Simulation summary

Cd3STe2 (P-3m1) | HISS | computed band gap 0.00 eV
hexagonal Pd5Zn (P-62m) | mBEEF | computed band gap 0.00 eV
tetragonal Ba2Mg4P2SbAs (I4mm) | LDA | computed band gap 0.83 eV
WMoAl2 (Pm), on the lattice of WMoNi2 | HSE06 | computed band gap 0.00 eV
MgTlF3 fluoroperovskite, external pressure of 2 GPa | M06-SX | computed band gap 5.36 eV
cubic CdRhNiTl (F-43m) | HSE06 | computed band gap 0.00 eV
NaGaSnS4 (I-4) | mBEEF | computed band gap 2.95 eV
hexagonal HgScAu2Si2 (P-6m2), (0001) in-plane biaxial strain of +4.5% | HSE06 | computed band gap 0.00 eV
CdInPTe (R3m) | r2SCANh | computed band gap 0.68 eV
tetragonal Zr4AgGa (I422), -1.6% [100] uniaxial strain | HISS | computed band gap 0.00 eV
NbW (Pm-3m) | HSEsol | computed band gap 0.00 eV
rhombohedral Mg3ZnO4 (R-3m) | HSE12 | computed band gap 5.71 eV